Simulation summary

We ran r2SCAN on orthorhombic TaNbSbO$_7$F (No. 38) (remark: doubtful: the cell and its end members may not have kept one structure) and found that its mixing enthalpy with respect to Cmmm Nb$_2$SbO$_7$F and Cmmm Ta$_2$SbO$_7$F is -0.080 meV atom⁻¹.